DFT results

Compound & Case & Method & Remark & Result \\
\hline
bare Mo(110) & reaction [C4H10O3P]* + Ru(tmm)(CO)3 → [C4H10O3P]Ru(tmm)(CO)2* + CO (Ru(tmm)(CO)3 = tricarbonyl(trimethylenemethane)ruthenium) at a full inhibitor layer of butylphosphonic acid (bound by BuPO3H2 → PC4H10O3* + ½ H2; 5.9 per nm²), 1.54 nm² cell & optB88-vdW//r²SCAN+rVV10 & not checked against measurements; from a constrained structure, not a true saddle & ETS − E(separated reactants) 7.03 eV; Ea from the adsorbed state 7.47 eV \\
amorphous SiO2 with 4.1 OH per nm² & reaction [C2H3O2]* + Ti(NMe2)4 → NMe2* + [C2H3O2]Ti(NMe2)3 (Ti(NMe2)4 = tetrakis(dimethylamido)titanium) at a full inhibitor layer of acetic acid (bound by AcOH + OH* → C2H3O2* + H2O; 3.4 per nm²), less one molecule per cell,, 1.45 nm² cell & optB88-vdW//r²SCAN+rVV10 & not checked against measurements; an unconfirmed saddle; one patch of a glass that a learned potential made; the slab has a lower form & ETS − E(separated reactants) -0.33 eV; Ea from the adsorbed state 0.76 eV \\
bare W(110) & reaction Mo(CO)6 → Mo(CO)5* + CO* at a full inhibitor layer of 1,2,4-triazole (bound by triazole → C2H3N3*; 2.7 per nm²), less one molecule per cell,, 1.48 nm² cell & r²SCAN+rVV10 & not checked against measurements; an unconfirmed saddle & ETS − E(separated reactants) -4.51 eV; Ea from the adsorbed state 0.66 eV; change in transition-state energy on inhibition, inhibited minus uninhibited, most favourable site on each surface 1.09 eV \\
bare Ru(0001) & reaction Ru(acac)2(CO)2 → C12H13O6Ru* + H* (by C-H scission; Ru(acac)2(CO)2 = bis(acetylacetonato)dicarbonylruthenium), 1.57 nm² cell & r²SCAN+rVV10 & this method missed its lab check on barriers & ETS − E(separated reactants) -3.55 eV \\
amorphous HfO2 with 6.7 × 10¹⁴ F atoms/cm² & reaction MoF6 → MoF5* + F* (with one of the surface's O pulled off it and onto the Mo in the product's settled form), in-plane cell area 1.19 nm² & r²SCAN+rVV10 & this method missed its lab check on barriers; one patch of a glass that a learned potential made; the slab has a lower form & ETS − E(separated reactants) -1.59 eV \\
amorphous Al2O3 with 7.2×10¹⁴ OH/cm² & reaction [C2H3O2]* + WCl5 → Cl* + [C2H3O2]WCl4* at a full inhibitor layer of acetic acid (bound by AcOH + OH* → C2H3O2* + H2O; 5.4 per nm²), less one molecule per cell,, in-plane cell area 1.11 nm² & r²SCAN+rVV10 & not checked against measurements; from a constrained structure, not a true saddle; one patch of a glass that a learned potential made; the reference layer relaxed to a lower form; the slab has a lower form & ETS − E(separated reactants) 0.19 eV; Ea from the adsorbed state 1.82 eV \\
amorphous Si3N4 with 4.3 NH2 and 4.3 NH per nm² & reaction [CHO2]* + Hf(NMe2)4 → NMe2* + [CHO2]Hf(NMe2)3 (Hf(NMe2)4 = tetrakis(dimethylamido)hafnium) at a full inhibitor layer of HCOOH (bound by HCOOH + NH2* → CHO2* + NH3; 4.3 per nm²), less one molecule per cell,, 1.16 nm² cell & optB88-vdW//r²SCAN+rVV10 & not checked against measurements; an unconfirmed saddle; its edge-sharing tetrahedra may be unusually reactive; one patch of a glass that a learned potential made; the slab has a lower form & ETS − E(separated reactants) -0.27 eV; Ea from the adsorbed state 1.00 eV \\
H-covered 4H-SiC(11-20) & reaction SiH2(g) + H* → SiH3* (insertion in a surface bond) at a surface Si atom, in-plane supercell area 1.07 nm² & HSE06-D3(BJ)//r²SCAN+rVV10 & not checked against measurements; a structure isn't fully relaxed & saddle-point energy relative to the separated reactants -1.08 eV \\